Computed values

## a-In–Ga–Zn–O with cation ratio In:Ga:Zn = 1:3:6, O atom (bonded to 3 Zn; 3.77 Å from the defect) at an O vacancy (charge 0; the missing O was bonded to 1 Ga and 3 Zn; nearest metals Ga at 1.6 Å, Zn at 1.6 Å, Zn at 2.1 Å, Zn at 2.4 Å and Ga at 3.4 Å)
HSE06 on r2SCAN geometries results
remark: such values missed their lab check; a learned potential made the glass
C_Q(¹⁷O): 2.49 MHz

## a-InGaO (In:Ga = 2:1), O atom (bonded to 3 In and 1 Ga; 2.39 Å from the defect) at interstitial H (charge -1; as H on metal; nearest metals In at 1.8 Å, In at 2.0 Å, In at 2.1 Å, Ga at 3.2 Å and In at 3.5 Å)
HSE06 on r2SCAN geometries results
remark: such values missed their lab check; a learned potential made the glass; usually not the lowest form at this charge
C_Q(¹⁷O): -2.61 MHz

## non-crystalline Ga2O3, O atom (bonded to 3 Ga at 1.81 to 2.05 Å) (the higher in coupling of 2 such), defect-free, melt-quenched sample 8
HSE06 on r2SCAN geometries results
remark: such values missed their lab check; a learned potential made the glass
C_Q(¹⁷O): 5.57 MHz

## a-InGaO (In:Ga = 1:5), O atom (bonded to 1 In and 2 Ga; 3.96 Å from the defect) at an O vacancy with one H 4.1 Å away (charge +1; as H on metal; the missing O was bonded to 3 Ga; the metals nearest to the vacant site are Ga at 2.2 Å, Ga at 2.6 Å, Ga at 2.9 Å, Ga at 3.1 Å and Ga at 3.1 Å)
HSE06 on r2SCAN geometries results
remark: such values missed their lab check; a learned potential made the glass
C_Q(¹⁷O): 5.78 MHz

## amorphous In-Ga-Zn oxide (In:Ga:Zn = 3:2:1), O atom (bonded to 2 In and 2 Zn; 2.51 Å from the defect) at interstitial H (charge -1; as H on metal; nearest metals Zn at 1.8 Å, In at 1.9 Å, Ga at 2.6 Å, Ga at 3.0 Å and In at 3.0 Å)
DFT-r2SCAN results
remark: such values missed their lab check; a learned potential made the glass; usually not the lowest form at this charge
C_Q(¹⁷O): -2.51 MHz
quadrupole asymmetry parameter η: 0.25

## a-InZnO (In:Zn = 2:1), O atom (bonded to 2 In and 2 Zn at 1.96 to 2.27 Å), defect-free, melt-quenched sample 5
DFT-r2SCAN results
remark: such values missed their lab check; a learned potential made the glass
C_Q(¹⁷O): -1.90 MHz
quadrupole asymmetry parameter η: 0.53

## a-GaZnO (Ga:Zn = 5:1), O atom (bonded to 3 Ga; 2.50 Å from the defect) at interstitial H (charge +1; as a hydroxyl; nearest metals Ga at 2.4 Å, Ga at 2.4 Å, Ga at 2.4 Å, Ga at 2.5 Å and Ga at 2.9 Å)
DFT-r2SCAN results
remark: such values missed their lab check; a learned potential made the glass
C_Q(¹⁷O): 6.27 MHz
quadrupole asymmetry parameter η: 0.40

## a-In–Ga–Zn–O with cation ratio In:Ga:Zn = 2:3:1, O atom (bonded to 1 In, 1 Ga and 1 Zn; 2.84 Å from the defect) at interstitial H (charge -1; as H on metal; nearest metals In at 1.7 Å, Zn at 2.7 Å, Zn at 2.9 Å, Ga at 3.3 Å and Ga at 3.8 Å)
HSE06 on r2SCAN geometries results
remark: such values missed their lab check; a learned potential made the glass; usually not the lowest form at this charge; includes a lasting rearrangement of the glass
C_Q(¹⁷O): 4.69 MHz

## a-In–Ga–Zn–O with cation ratio In:Ga:Zn = 1:4:1, O atom (bonded to 1 In, 1 Ga and 1 Zn; 3.71 Å from the defect) at an O vacancy holding one H (charge -1; as H on metal; the missing O was bonded to 1 In, 1 Ga and 1 Zn; nearest metals Ga at 1.7 Å, In at 2.0 Å, Zn at 2.2 Å, Ga at 3.2 Å and Ga at 3.7 Å)
LAK on r2SCAN geometries results
remark: such values missed their lab check; a learned potential made the glass; metals trap two of the electrons, and in HSE06 such forms are almost never as stable as charge +1
C_Q(¹⁷O): 4.07 MHz

## amorphous In-Zn oxide (In:Zn = 1:2), O atom (bonded to 2 In and 2 Zn; 3.31 Å from the defect) at an O vacancy (charge 0; the missing O was bonded to 2 In and 1 Zn; nearest metals In at 1.6 Å, Zn at 1.6 Å, In at 2.1 Å, Zn at 2.9 Å and Zn at 3.2 Å)
DFT-r2SCAN results
remark: such values missed their lab check; a learned potential made the glass; the sign means little, as η is near 1
C_Q(¹⁷O): -2.48 MHz
quadrupole asymmetry parameter η: 1

## a-GaZnO (Ga:Zn = 1:2), O atom (bonded to 1 Ga and 2 Zn at 1.84 to 1.94 Å) (the higher in coupling of 2 such), defect-free, melt-quenched sample 5
DFT-r2SCAN results
remark: such values missed their lab check; a learned potential made the glass
C_Q(¹⁷O): 5.37 MHz
quadrupole asymmetry parameter η: 0.56

## amorphous In-Zn oxide (In:Zn = 1:5), O atom (bonded to 4 Zn at 1.94 to 2.05 Å), defect-free, quenched sample 4
HSE06 on r2SCAN geometries results
remark: such values missed their lab check; a learned potential made the glass
C_Q(¹⁷O): 4.44 MHz

## a-InZnO (In:Zn = 1:3), O atom (bonded to 2 In and 2 Zn; 3.87 Å from the defect) at an O vacancy (charge 0; the missing O was bonded to 1 In and 3 Zn; nearest metals Zn at 1.8 Å, Zn at 1.9 Å, In at 2.2 Å, Zn at 2.8 Å and Zn at 3.4 Å)
DFT-r2SCAN results
remark: such values missed their lab check; a learned potential made the glass
C_Q(¹⁷O): 1.41 MHz
quadrupole asymmetry parameter η: 0.19

## a-InZnO (In:Zn = 1:1), O atom (bonded to 2 In and 2 Zn; 2.84 Å from the defect) at an O vacancy holding one H (charge -1; as H on metal; the missing O was bonded to 1 In and 2 Zn; nearest metals Zn at 1.7 Å, Zn at 1.9 Å, In at 2.1 Å, Zn at 3.3 Å and Zn at 3.5 Å)
HSE06 on r2SCAN geometries results
remark: such values missed their lab check; a learned potential made the glass; it may ionize in a larger cell; metals trap two of the electrons, and in HSE06 such forms are almost never as stable as charge +1
C_Q(¹⁷O): -1.29 MHz

## amorphous In-Ga-Zn oxide (In:Ga:Zn = 1:3:2), O atom (bonded to 2 In, 1 Ga and 1 Zn at 1.98 to 2.24 Å), defect-free, quenched sample 6
HSE06 on r2SCAN geometries results
remark: such values missed their lab check; a learned potential made the glass
C_Q(¹⁷O): 3.33 MHz

## a-GaZnO (Ga:Zn = 1:1), O atom (bonded to 1 Ga and 2 Zn; 3.06 Å from the defect) at interstitial H (charge -1; as H on metal; nearest metals Zn at 1.7 Å, Zn at 1.7 Å, Zn at 3.2 Å, Ga at 3.3 Å and Ga at 3.3 Å)
LAK on r2SCAN geometries results
remark: such values missed their lab check; a learned potential made the glass; usually not the lowest form at this charge
C_Q(¹⁷O): 4.58 MHz

## a-InZnO (In:Zn = 5:1), O atom (bonded to 4 In at 2.09 to 2.39 Å) (the higher in coupling of 2 such), defect-free, melt-quenched sample 3
DFT-r2SCAN results
remark: such values missed their lab check; a learned potential made the glass
C_Q(¹⁷O): 2.44 MHz
quadrupole asymmetry parameter η: 0.18

## a-InGaO (In:Ga = 1:1), O atom (bonded to 3 Ga; 2.91 Å from the defect) at an O vacancy holding two H (charge +2; as one H on metal and a hydroxyl; the missing O was bonded to 3 Ga; nearest metals Ga at 1.9 Å, Ga at 2.0 Å, Ga at 2.4 Å, In at 3.3 Å and Ga at 3.3 Å)
HSE06 on r2SCAN geometries results
remark: such values missed their lab check; a learned potential made the glass
C_Q(¹⁷O): 6.38 MHz

## a-GaZnO (Ga:Zn = 2:1), O atom (bonded to 2 Ga and 1 Zn; 3.06 Å from the defect) at an O vacancy holding one H (charge +1; as H on metal; the missing O was bonded to 2 Ga and 1 Zn; nearest metals Zn at 1.7 Å, Ga at 1.8 Å, Ga at 3.1 Å, Ga at 3.3 Å and Ga at 3.3 Å)
DFT-r2SCAN results
remark: such values missed their lab check; a learned potential made the glass
C_Q(¹⁷O): -4.49 MHz
quadrupole asymmetry parameter η: 0.84

## a-In–Ga–Zn–O with cation ratio In:Ga:Zn = 4:1:1, O atom (bonded to 3 In and 1 Zn; 2.69 Å from the defect) at interstitial H (charge -1; as H on metal; nearest metals Zn at 1.6 Å, In at 1.9 Å, Ga at 2.8 Å, In at 2.9 Å and Ga at 3.0 Å)
LAK on r2SCAN geometries results
remark: such values missed their lab check; a learned potential made the glass; usually not the lowest form at this charge; includes a lasting rearrangement of the glass
C_Q(¹⁷O): 3.57 MHz

## amorphous In-Ga oxide (In:Ga = 3:1), O atom (bonded to 4 In; 3.46 Å from the defect) at an O vacancy holding one H (charge +1; as H on metal; the missing O was bonded to 4 In; nearest metals In at 1.9 Å, In at 2.3 Å, In at 2.6 Å, In at 2.8 Å and In at 3.3 Å)
DFT-r2SCAN results
remark: such values missed their lab check; a learned potential made the glass
C_Q(¹⁷O): 2.60 MHz
quadrupole asymmetry parameter η: 0.23

## amorphous In-Ga oxide (In:Ga = 1:2), O atom (bonded to 1 In and 2 Ga; 2.83 Å from the defect) at an O vacancy (charge +2; the missing O was bonded to 2 In and 2 Ga; nearest metals In at 2.0 Å, Ga at 2.3 Å, Ga at 2.4 Å, In at 2.5 Å and In at 3.5 Å)
LAK on r2SCAN geometries results
remark: such values missed their lab check; a learned potential made the glass
C_Q(¹⁷O): 4.86 MHz

## a-In–Ga–Zn–O with cation ratio In:Ga:Zn = 2:1:2, O atom (bonded to 1 In, 1 Ga and 1 Zn at 1.85 to 2.06 Å), defect-free, melt-quenched sample 5
HSE06 on r2SCAN geometries results
remark: such values missed their lab check; a learned potential made the glass
C_Q(¹⁷O): 4.16 MHz

## amorphous In-Ga-Zn oxide (In:Ga:Zn = 3:1:1), O atom (bonded to 3 In and 1 Ga; 2.47 Å from the defect) at an O vacancy with one H 2.8 Å away (charge -1; as H on metal; the missing O was bonded to 3 In; the metals nearest to the vacant site are In at 1.6 Å, In at 1.8 Å, In at 2.3 Å, In at 3.2 Å and Ga at 3.6 Å)
DFT-r2SCAN results
remark: such values missed their lab check; a learned potential made the glass; it may ionize in a larger cell; metals trap two of the electrons, and in HSE06 such forms are almost never as stable as charge +1
C_Q(¹⁷O): -2.13 MHz
quadrupole asymmetry parameter η: 0.14